At the harmonic transition-state theory on RPBE//rev-vdW-DF2 level, the reaction Rh(CH2CHCHCH2)(Cp)* → Rh(Cp)* + CH2CHCHCH2* on Rh(211) precovered with 7.3 CO per nm² (1.78 nm² cell) (remark: the saddle has no imaginary mode on a rigid slab; a lower path may have been missed; may be too fast, as any rise to the separated fragments isn't counted) shows a log10 of the forward rate constant in s⁻¹ at 200 °C of 9.5, a log10 of the forward rate constant in s⁻¹ at 300 °C of 10.0, a log10 of the forward rate constant in s⁻¹ at 400 °C of 10.3 and a decadic logarithm of the reactive sticking coefficient at 300 °C in the absence of blocking by the layer of -8.6.